Crystal; Case; Theory; Remark; Energy of the heaped or upright form less the flat-lying form [eV]
2-atom Ni cluster on α-cristobalite SiO2(101) with 4.9 F per 100 Å²; no reaction with the surface; rev-vdW-DF2; "the same calculation in r2SCAN+rVV10 missed its lab check; rests on an intact structure that is metastable against reacting with the surface; the flat form isn't level"; 0.02
Mn_5 cluster on the clean distorted cubic TaN(100) surface; no reaction with the surface; r²SCAN+rVV10; "this method missed its lab check; the slab's magnetism may be an artefact; a soft, vacancy-free slab, unlike the real crystal"; -0.22
Sb_4 on TiN(111):NH, with NH in all sites of the next N layer; no reaction with the surface; r²SCAN+rVV10; "this method missed its lab check; an idealized termination"; -1.14
Ti 4-mer on Si(111) with a complete CH3 termination of one CH3 on every top Si atom; no reaction with the surface; r²SCAN+rVV10; "this method missed its lab check; a much lower form may have been missed; rests on an intact structure that is metastable against reacting with the surface; the flat form may be barely stable, or a saddle"; -2.98
Mo_4 cluster on hydroxylated α-Al2O3(0001) with 15.3 bridging OH groups per nm²; no reaction with the surface; r²SCAN+rVV10; "this method missed its lab check; the flat form isn't level"; -0.14
Mo_5 cluster adsorbed on a freestanding MoS2 monolayer with a top-side S vacancy concentration of 1/16; no reaction with the surface; rev-vdW-DF2; "the same calculation in r2SCAN+rVV10 missed its lab check; the flat form isn't level"; -1.60
palladium cluster (n = 6) on a bare GaN(10-10) substrate; no reaction with the surface; rev-vdW-DF2; "the same calculation in r2SCAN+rVV10 missed its lab check; a larger cell may hold a lower, longer shape"; 0.14
cluster of 6 Zn atoms on a WSe2 monolayer; no reaction with the surface; HSE06+D3(BJ)//r²SCAN+rVV10; "the same calculation in r2SCAN+rVV10 missed its lab check; a larger cell may hold a lower, longer shape"; 0.37
Au5/Rh(111); no reaction with the surface; PBEsol; "the same calculation in r2SCAN+rVV10 missed its lab check; a larger cell may hold a lower, longer shape"; 0.60
cluster of 6 Mo atoms on a MoTe2 monolayer; no reaction with the surface; HSE06+D3(BJ)//r²SCAN+rVV10; "the same calculation in r2SCAN+rVV10 missed its lab check; rests on an intact structure that is metastable against reacting with the surface; the program warned about an electronic state"; -1.31
Ag_5 adsorbed on pristine β-Si3N4(0001); no reaction with the surface; PBEsol; "the same calculation in r2SCAN+rVV10 missed its lab check; the surface is metastable, as it has a lower form; the flat form isn't level"; 0.07
a 6-atom Cu cluster on W(110); unreacted with the surface; r²SCAN+rVV10; this method missed its lab check; 1.07